HSE06 gives Ti3MoGe2 (space group P2/m) an atomic volume of 15 Å³/atom.
PET-MAD-S 1.6 (machine-learned potential) gives B4PAsSb2 (space group Pmm2) (under an applied pressure of 2 GPa) (remark: without LO-TO splitting) a highest-frequency Γ mode without LO–TO splitting of 746 cm⁻¹.